Computed values

EAM (force field) run on Fe7 Pd2 [P-3m1] finished: G_Hill = 69.38 GPa, Hill-averaged Young's modulus = 184.7 GPa, c11 = 299.8 GPa, c12 = 135.2 GPa, c13 = 113.2 GPa, c33 = 320.9 GPa
PET-OMat-S (machine-learned potential) run on Al2 Fe1 Mn2 Ti2 V1 [P-4m2] finished: G_Hill = 67.31 GPa, Hill-averaged Young's modulus = 171.2 GPa, c11 = 212.8 GPa, c12 = 61.01 GPa, c13 = 103.5 GPa, c33 = 165.7 GPa
PET-MAD-S 1.6 (machine-learned potential) run on Mg1 Pb3 S2 Se2 [R3m] finished: G_Hill = 26.62 GPa, Hill-averaged Young's modulus = 68.88 GPa, c11 = 83.21 GPa, c12 = 37.31 GPa, c13 = 43.11 GPa, c33 = 88.20 GPa
MACE-MPA-0 (machine-learned potential) run on Al6 Ir1 Ni1 Ti4 [Imm2] finished: G_Hill = 67.97 GPa, Hill-averaged Young's modulus = 175.7 GPa, ν (Hill average) = 0.292, polycrystalline longitudinal sound velocity = 6.458 km s⁻¹, transverse elastic wave velocity in the polycrystal = 3.499 km s⁻¹, Debye temperature ΘD from the average sound velocity = 470.7 K
PET-MAD-S 1.6 (machine-learned potential) run on MgAuF5 [P-1] finished: G_Hill = 21.91 GPa, Hill-averaged Young's modulus = 56.00 GPa, ν (Hill average) = 0.278, polycrystalline longitudinal sound velocity = 3.599 km s⁻¹, transverse elastic wave velocity in the polycrystal = 1.996 km s⁻¹, Debye temperature ΘD from the average sound velocity = 277.0 K
PET-OMat-S (machine-learned potential) run on ZnIn2GeAs4 [I-42m] finished: G_Hill = 29.70 GPa, Hill-averaged Young's modulus = 75.17 GPa, c11 = 79.78 GPa, c12 = 39.77 GPa, c13 = 40.25 GPa, c33 = 80.11 GPa
PET-OMat-S (machine-learned potential) run on Cu1 Hf3 Pt1 Zr3 [R3] finished: G_Hill = 34.34 GPa, Hill-averaged Young's modulus = 93.64 GPa, c11 = 157.8 GPa, c12 = 82.78 GPa, c13 = 101.4 GPa, c33 = 142.6 GPa
rev-vdW-DF2 run on F5 N2 Sb1 [Immm] finished: G_Hill = 8.72 GPa, Hill-averaged Young's modulus = 22.08 GPa, ν (Hill average) = 0.267
DFT (PBEsol) run on Li4 Np1 O5 [I4/m] finished: G_Hill = 57.56 GPa, Hill-averaged Young's modulus = 141.9 GPa, c11 = 146.3 GPa, c12 = 46.15 GPa, c13 = 55.56 GPa, c33 = 201.8 GPa
PET-OMat-S (machine-learned potential) run on Ge2 Ru1 Ta2 [P4/mbm] finished: G_Hill = 83.97 GPa, Hill-averaged Young's modulus = 219.2 GPa, c11 = 316.8 GPa, c12 = 133.1 GPa, c13 = 146.3 GPa, c33 = 225.7 GPa
MACE-MPA-0 (machine-learned potential) run on Al3 Pt1 Ti2 [R-3m] finished: G_Hill = 84.86 GPa, Hill-averaged Young's modulus = 215.0 GPa, c11 = 249.8 GPa, c12 = 90.81 GPa, c13 = 104.1 GPa, c33 = 292.1 GPa
PET-OMat-S (machine-learned potential) run on Ga1 N2 Ni1 Ti4 [P-6m2] finished: G_Hill = 83.27 GPa, Hill-averaged Young's modulus = 213.1 GPa, c11 = 281.0 GPa, c12 = 91.70 GPa, c13 = 110.0 GPa, c33 = 263.3 GPa
PET-MAD-S 1.6 (machine-learned potential) run on CsNa2PO4 [I-42m], on the lattice of CsNa2VO4 finished: G_Hill = 16.26 GPa, Hill-averaged Young's modulus = 42.27 GPa, c11 = 64.21 GPa, c12 = 27.96 GPa, c13 = 19.73 GPa, c33 = 55.70 GPa
SevenNet-0 (machine-learned potential) run on Ge1 Si10 Sn1 [P3m1] finished: G_Hill = 36.50 GPa, Hill-averaged Young's modulus = 94.44 GPa, c11 = 131.6 GPa, c12 = 53.38 GPa, c13 = 48.69 GPa, c33 = 122.5 GPa
r2SCAN meta-GGA run on Al6 As1 P3 Sb2 [P3m1], lattice parameters set to Ga6P3AsSb2 values finished: G_Hill = 42.69 GPa, Hill-averaged Young's modulus = 107.9 GPa, c11 = 139.7 GPa, c12 = 46.31 GPa, c13 = 39.78 GPa
PET-OMat-S (machine-learned potential) run on Cs2 I6 W1 [Fm-3m] finished: G_Hill = 1.68 GPa, Hill-averaged Young's modulus = 4.58 GPa, c11 = 6.23 GPa, c12 = 5.00 GPa, c44 = 3.21 GPa, ν (Hill average) = 0.359